- Cd2BiSbI4 in R3m: r2SCAN+rVV10 total magnetic moment per atom 0.00 μB/atom
- NiRb2As2 in Cmcm: r2SCAN+rVV10 total magnetic moment per atom 0.00 μB/atom
- CdIn2SnAs4 in I-4: r2SCAN+rVV10 total magnetic moment per atom 0.00 μB/atom
- TaHfCeO6 in P312: HSE06 (remark: the magnetic order is undecided) total magnetic moment per atom 0.11 μB/atom
- TiYGe in I4/mmm: LDA total magnetic moment per atom 0.00 μB/atom
- RuTiYO6 in C2/m: HSE06 total magnetic moment per atom 0.00 μB/atom
- In4Na16GeTe12 in I23: r2SCAN total magnetic moment per atom 0.00 μB/atom
- Mn2NTe in Cmcm: r2SCAN (remark: the magnetic order is undecided) total magnetic moment per atom 0.12 μB/atom
- V2Ti2BeMgO8 in C2221: r2SCAN+U total magnetic moment per atom 0.00 μB/atom
- AuS (gold monosulfide) in Imma: r2SCAN total magnetic moment per atom 0.00 μB/atom
- VCuLi2S4 in I-42m: r2SCAN total magnetic moment per atom 0.00 μB/atom
- ScTe3 in Cmcm: vdW-DF3-opt2 total magnetic moment per atom 0.00 μB/atom
- Mn3Te in P-1: r2SCAN (remark: the magnetic order is undecided) total magnetic moment per atom 0.00 μB/atom
- BaMgPbSb in P-3m1: optB86b-vdW total magnetic moment per atom 0.00 μB/atom
- KAsP2O7 in C2: r2SCAN total magnetic moment per atom 0.00 μB/atom
- AlCdGe3Si3AsS in R3m: r2SCAN total magnetic moment per atom 0.00 μB/atom
- chalcopyrite MgSiN2 in I-42d: r2SCANh total magnetic moment per atom 0.00 μB/atom
- InF3 (indium fluoride) in R-3c: r2SCAN+rVV10 total magnetic moment per atom 0.00 μB/atom
- Ni2(SeO3)ClF in P212121: r2SCAN total magnetic moment per atom 0.00 μB/atom
- CdLi2PO3N in Pmn21: HSE06 total magnetic moment per atom 0.00 μB/atom
- Os6Cr2C in P-3m1: r2SCAN total magnetic moment per atom 0.00 μB/atom
- Ti6ScC3 in R-3m: r2SCAN total magnetic moment per atom 0.00 μB/atom
- NbY2N3 in P63/mmc: r2SCAN total magnetic moment per atom 0.00 μB/atom
- 2H-barium nickelate: r2SCAN+U total magnetic moment per atom 0.00 μB/atom